According to r2SCAN ΔSCF on r2SCAN+rVV10 geometries, a surface Mo atom (bonded to 2 H and 10 Mo; level with the adsorbate-free surface's top heavy atom) beside the adsorbed product of the step H2 → H* + H* (H2 dissociates at a bond to H) on bare (110)-oriented molybdenum surface (surface coverage 0.89 nm⁻²) (remark: the product may have lower forms) has a Mo 3d5/2 BE (vs. EF, one-point calibration to experiment) of 227.80 eV, a Mo 3d5/2 core-level shift with respect to the substrate line of -0.09 eV, an initial-state term of ΔEB(Mo 3d5/2) relative to the substrate line of -0.02 eV and a Mo 3d5/2 final-state shift vs. the substrate line of -0.07 eV.